Computed values

Within r²SCAN on r²SCAN+rVV10 geometries, a surface Si atom (bonded to 3 N, and to N of the adsorbate; 0.2 Å below the adsorbate-free surface's top heavy atom; one of 3 alike) beside reacted Ti(NMe2)4 (split into C6H18N3Ti (on N and Si) and C2H6N (on Si)) on clean (0001) surface of β-Si₃N₄ (surface concentration Γ = 0.67 nm⁻²) (remark: the surface is metastable, as it has a lower form; other products may be lower) is found to have an initial-state Bader charge of Si (no core hole) of 3.05 e, a Bader charge of Si with the core hole (hole charge included) of 2.94 e and an initial-state Si 2p3/2 CLS range over like atoms (max − min) of 0.16 eV.
The (Si_Y–Ge_Y) defect complex in bixbyite Y₂O₃ (charge -2, on the Y site with 6 O at 2.25 to 2.33 Å, atom: Si with 3 O at 1.65 to 1.70 Å and 1 Ge at 2.58 Å, part of the defect) was studied in DFT (r2SCAN), where its ground-state partial charge on silicon from Bader analysis equals 2.17 e.